DFT results

Formula	System	Theory	Remark	Vacuum level of the positively polarized surface relative to the negatively polarized surface [eV]
freestanding (001)-oriented ZrO2 thin film 6 cation layers thick, cut from the ferroelectric orthorhombic Pca2_1 phase	polar axis along c, under +1.5% biaxial strain, 1 OH⁻ adsorbed on the positive surface and 1 H⁺ on the negative surface per 27 Å² cell	PBEsol on r²SCAN+rVV10 geometries	not checked against measurements; sensitive to the arrangement of H	0.23
freestanding (011)-oriented Hf0.5Zr0.5O2 thin film 8 cation layers thick, cut from the ferroelectric orthorhombic Pca2_1 phase	polar axis c, Hf and Zr in alternate planes, at +1.5% biaxial strain, with 1 × (OH⁻ added on the positive face and H⁺ added on the negative face) per 39 Å² cell	r²SCAN on r²SCAN+rVV10 geometries	not checked against measurements; sensitive to the arrangement of H	1.46
freestanding (001)-oriented HfO2 thin film 6 cation layers thick, cut from the ferroelectric orthorhombic Pca2_1 phase	polar axis along c, under -1.5% biaxial strain, 1 OH⁻ adsorbed on the positive surface and 1 H⁺ on the negative surface per 25 Å² cell	PBEsol on r²SCAN+rVV10 geometries	not checked against measurements; sensitive to the arrangement of H	-0.33